We ran r2SCAN+U on MnReF6 (C2/m) and found that its enthalpy of formation is -2.6 eV/atom.
We ran r2SCAN meta-GGA on hexagonal LaCuPb (P6₃/mmc, No. 194) and found that its enthalpy of formation is -0.5 eV/atom.
When orthorhombic neodymium hydride oxide (NdHO) (Pnma, No. 62) is calculated with r2SCAN meta-GGA, the enthalpy of formation is -2.4 eV/atom.
When TlFe(SeO3)2 (R3) is calculated with DFT (PBE), the enthalpy of formation is -0.9 eV/atom.
We ran DFT (PBE) on tetragonal Na₄FeBi₄As (I4/mmm, No. 139) and found that its enthalpy of formation is -0.3 eV/atom.
When tetragonal Na₂CuPS₄ (I4̄2m, No. 121) is calculated with r2SCAN+rVV10, the enthalpy of formation is -0.8 eV/atom.
We ran r2SCAN meta-GGA on monoclinic LiMnS₂ (C2/m, No. 12) and found that its enthalpy of formation is -1.2 eV/atom.
When rhombohedral NaLiMn₃As₃ (R3m, No. 160) is calculated with r2SCAN meta-GGA, the enthalpy of formation is -0.6 eV/atom.
When TiNbMo (Fmm2) is calculated with DFT (PBE), the enthalpy of formation is 0.0 eV/atom.
When trigonal Sr₃Ca₅Ni (P3m1, No. 156) (NSP calculation) is calculated with r2SCAN meta-GGA, the enthalpy of formation is 0.0 eV/atom.
When Ca4Mn3PtO12 (P21/c) is calculated with r2SCAN+U, the enthalpy of formation is -2.4 eV/atom.
In the lab, Mn(OH)3 (amorphous) shows a formation enthalpy of -212 kcal/mol, or -1.31 eV/atom (298 K). We ran r2SCAN+rVV10 on hexagonal manganic hydroxide (Mn(OH)₃) (P6₃, No. 173) and found that its enthalpy of formation is -1.4 eV/atom.